Simulation summary

When substitutional technetium on the zinc site in zinc monoxide (charge +2, spin 1/2, about Cs symmetry, nucleus: O with 1 Tc at 1.90 Å and 3 Zn at 2.05 to 2.10 Å, 1.9 Å from the atom with the most spin, mean of 2 alike) is calculated with HSE06 (remark: the ground state is unsure), the principal ¹⁷O hyperfine value (smallest in size) is 3.53 MHz, the principal ¹⁷O hyperfine value (middle in size) is 6.51 MHz, the principal ¹⁷O hyperfine value (largest in size) is -8.13 MHz and the core-polarization part of the isotropic ¹⁷O hyperfine coupling is 0.09 MHz.

We ran HSE06 on a pair made of substitutional tantalum on the hafnium site and substitutional strontium on the hafnium site in ferroelectric orthorhombic hafnium(IV) oxide (charge 0, spin 1/2, about C1 symmetry, nucleus: O with 1 O at 2.08 Å, 2 Hf at 2.08 Å and 1 Sr at 2.32 Å, with the most spin) (remark: this charge is never the stable one; the electron may be partly the host's own) and found that its principal ¹⁷O hyperfine value (smallest in size) is 41.6 MHz, its principal ¹⁷O hyperfine value (middle in size) is 42.7 MHz, its principal ¹⁷O hyperfine value (largest in size) is -249 MHz and its core-polarization part of the isotropic ¹⁷O hyperfine coupling is 83.1 MHz.

When a pair made of substitutional gallium on the germanium site and substitutional gallium on the germanium site in rutile germanium(IV) oxide (charge 0, spin 1, about Cs symmetry, nucleus: O with 3 Ge at 1.89 to 1.90 Å, 4.9 Å from the atom with the most spin, mean of 2 alike) is calculated with HSE06, the principal ¹⁷O hyperfine value (smallest in size) is 0.54 MHz, the principal ¹⁷O hyperfine value (middle in size) is 0.83 MHz, the principal ¹⁷O hyperfine value (largest in size) is -8.02 MHz and the core-polarization part of the isotropic ¹⁷O hyperfine coupling is 2.27 MHz.

We ran HSE06 on Mg on Zr's site next to Ti on Zr's site in monoclinic ZrO2 (space group P21/c) (charge -1, spin 1/2, about C1 symmetry, nucleus: O with 3 Zr at 2.06 to 2.22 Å, 2.62 Å from the atom with the most spin) (remark: this charge is never the stable one) and found that its principal ¹⁷O hyperfine value (smallest in size) is -3.52 MHz, its principal ¹⁷O hyperfine value (middle in size) is -3.97 MHz, its principal ¹⁷O hyperfine value (largest in size) is -38.1 MHz and its core-polarization part of the isotropic ¹⁷O hyperfine coupling is 9.62 MHz.

We ran HSE06 on substitutional rhenium on the gallium site in indium gallium zinc oxide (space group P2/m) (Ga and Zn ordered in rows, charge +1, spin 3/2, about C1 symmetry, nucleus: O with 1 Re at 1.93 Å and 2 Zn at 1.98 to 2.07 Å, 1.93 Å from the atom with the most spin) and found that its principal ¹⁷O hyperfine value (smallest in size) is 1.70 MHz, its principal ¹⁷O hyperfine value (middle in size) is -10.9 MHz, its principal ¹⁷O hyperfine value (largest in size) is -17.8 MHz and its core-polarization part of the isotropic ¹⁷O hyperfine coupling is 4.91 MHz.

When a pair made of a magnesium vacancy and substitutional fluorine on the oxygen site in magnesium monoxide (charge +2, spin 3/2, about C2v symmetry, nucleus: O with 5 Mg at 2.14 to 2.25 Å, with the most spin, mean of 2 alike) is calculated with HSE06 (remark: HSE06, which gave the structure, may spread the hole too far), the principal ¹⁷O hyperfine value (smallest in size) is 22.7 MHz, the principal ¹⁷O hyperfine value (middle in size) is 23.6 MHz, the principal ¹⁷O hyperfine value (largest in size) is -90.5 MHz and the core-polarization part of the isotropic ¹⁷O hyperfine coupling is 32.1 MHz.

When a pair made of hydrogen at an interstitial site and substitutional zinc on the aluminum site in α-aluminum(III) oxide (charge +2, spin 1, about C1 symmetry, nucleus: O with 3 Al at 1.91 to 2.00 Å, with the most spin) is calculated with HSE06, the principal ¹⁷O hyperfine value (smallest in size) is 31.6 MHz, the principal ¹⁷O hyperfine value (middle in size) is 34.9 MHz, the principal ¹⁷O hyperfine value (largest in size) is -149 MHz and the core-polarization part of the isotropic ¹⁷O hyperfine coupling is 52.3 MHz.

We ran HSE06 on F on O's site next to P on Si's site in Si2N2O (space group Cmc21) (charge +1, spin 1/2, about C1 symmetry, nucleus: O with 2 Si at 1.61 to 1.63 Å, 4.11 Å from the atom with the most spin) and found that its principal ¹⁷O hyperfine value (smallest in size) is -2.76 MHz, its principal ¹⁷O hyperfine value (middle in size) is -2.83 MHz, its principal ¹⁷O hyperfine value (largest in size) is -5.90 MHz and its core-polarization part of the isotropic ¹⁷O hyperfine coupling is 0.72 MHz.

We ran HSE06 on Mn on Ti's site in anatase TiO2 (space group I41/amd) (charge -2, spin 5/2, about D2d symmetry, nucleus: O with 2 Ti at 1.83 to 1.91 Å and 1 Mn at 2.05 Å, 2.05 Å from the atom with the most spin, mean of 4 alike) and found that its principal ¹⁷O hyperfine value (smallest in size) is -8.10 MHz, its principal ¹⁷O hyperfine value (middle in size) is -8.21 MHz, its principal ¹⁷O hyperfine value (largest in size) is -10.3 MHz and its core-polarization part of the isotropic ¹⁷O hyperfine coupling is 0.06 MHz.

We ran HSE06 on substitutional iron on the lanthanum site in A-lanthanum sesquioxide (charge +3, spin 2, about C1 symmetry, nucleus: O with 1 Fe at 1.70 Å and 3 La at 2.65 to 2.94 Å, 1.7 Å from the atom with the most spin) (remark: this charge is never the stable one; a lower, rearranged state exists) and found that its principal ¹⁷O hyperfine value (smallest in size) is 10.0 MHz, its principal ¹⁷O hyperfine value (middle in size) is -18.5 MHz, its principal ¹⁷O hyperfine value (largest in size) is -20.0 MHz and its core-polarization part of the isotropic ¹⁷O hyperfine coupling is 4.30 MHz.

When a pair made of an oxygen self-interstitial and substitutional hafnium on the silicon site in α-quartz silicon(IV) oxide (charge +2, spin 1, about C1 symmetry, nucleus: O with 2 Si at 1.62 Å, 2.78 Å from the atom with the most spin) is calculated with HSE06, the principal ¹⁷O hyperfine value (smallest in size) is -1.80 MHz, the principal ¹⁷O hyperfine value (middle in size) is -1.85 MHz, the principal ¹⁷O hyperfine value (largest in size) is -6.10 MHz and the core-polarization part of the isotropic ¹⁷O hyperfine coupling is 0.88 MHz.

When a pair made of hydrogen at an interstitial site and substitutional gallium on the hafnium site in ordered Hf$_{0.5}$Zr$_{0.5}$O$_2$ (space group Pc) (polar orthorhombic phase, Hf and Zr in alternate (001) planes, charge -1, spin 1/2, about C1 symmetry, nucleus: O with 1 H at 1.02 Å, 2 Zr at 2.17 to 2.29 Å and 1 Hf at 2.19 Å, 2.91 Å from the atom with the most spin) is calculated with HSE06 (remark: this charge is never the stable one), the principal ¹⁷O hyperfine value (smallest in size) is -62.0 MHz, the principal ¹⁷O hyperfine value (middle in size) is -62.0 MHz, the principal ¹⁷O hyperfine value (largest in size) is -105 MHz and the core-polarization part of the isotropic ¹⁷O hyperfine coupling is 10.9 MHz.

When P on Si's site next to interstitial H in HfSiO4 (space group I41/amd) (charge -1, spin 1/2, about C1 symmetry, nucleus: O with 1 P at 1.78 Å and 2 Hf at 2.09 to 2.23 Å, 1.78 Å from the atom with the most spin) is calculated with HSE06 (remark: this charge is never the stable one), the principal ¹⁷O hyperfine value (smallest in size) is -97.4 MHz, the principal ¹⁷O hyperfine value (middle in size) is -98.0 MHz, the principal ¹⁷O hyperfine value (largest in size) is -135 MHz and the core-polarization part of the isotropic ¹⁷O hyperfine coupling is 8.34 MHz.

When substitutional cobalt on the yttrium site in cubic yttrium sesquioxide (space group Ia$\bar{3}$) (charge +2, spin 3, on the Y site with 6 O at a mean 2.28 Å, about C1 symmetry, nucleus: O with 1 Co at 1.85 Å and 3 Y at 2.47 to 2.59 Å, 1.85 Å from the atom with the most spin) is calculated with HSE06 (remark: a lower, rearranged state exists), the principal ¹⁷O hyperfine value (smallest in size) is -8.88 MHz, the principal ¹⁷O hyperfine value (middle in size) is -11.7 MHz, the principal ¹⁷O hyperfine value (largest in size) is -16.6 MHz and the core-polarization part of the isotropic ¹⁷O hyperfine coupling is 9.87 MHz.

We ran HSE06 on a pair made of substitutional zinc on the tin site and substitutional niobium on the tin site in rutile tin(IV) oxide (space group P4$_2$/mnm) (charge +1, spin 1, about C1 symmetry, nucleus: O with 2 Sn at 2.20 to 2.21 Å and 1 Zn at 2.22 Å, 2.88 Å from the atom with the most spin) and found that its principal ¹⁷O hyperfine value (smallest in size) is 40.5 MHz, its principal ¹⁷O hyperfine value (middle in size) is 42.3 MHz, its principal ¹⁷O hyperfine value (largest in size) is -159 MHz and its core-polarization part of the isotropic ¹⁷O hyperfine coupling is 58.4 MHz.

When substitutional rhodium on the titanium site in tetragonal strontium titanium trioxide (space group I4/mcm) (charge 0, spin 1/2, about C1 symmetry, nucleus: O with 1 Ti at 1.95 Å, 1 Rh at 1.96 Å and 3 Sr at 2.68 to 2.76 Å, 1.96 Å from the atom with the most spin, mean of 2 alike) is calculated with HSE06 (remark: some of the distortion may be the host's own), the principal ¹⁷O hyperfine value (smallest in size) is 6.35 MHz, the principal ¹⁷O hyperfine value (middle in size) is 7.54 MHz, the principal ¹⁷O hyperfine value (largest in size) is -25.4 MHz and the core-polarization part of the isotropic ¹⁷O hyperfine coupling is 8.22 MHz.